Computed values

At the r2SCAN level, Cs₃AlO₃ in P2₁/c shows an electron density of states mass of 0.49 m_e, an effective density of conduction states at 300 K of 8.7e+18 per cm³, a distance to the next conduction band of 0.60 eV, a hole mass of 13 m_e, a hole density of states mass of 16 m_e and an effective density of valence states at 300 K of 1.6e+21 per cm³. At the r2SCAN level, La₂TcO₅ in I4/m shows an electron density of states mass of 11 m_e, an effective density of conduction states at 300 K of 9.3e+20 per cm³, a distance to the next conduction band of 0.40 eV, a hole mass of 4.3 m_e, a hole density of states mass of 15 m_e and an effective density of valence states at 300 K of 1.5e+21 per cm³.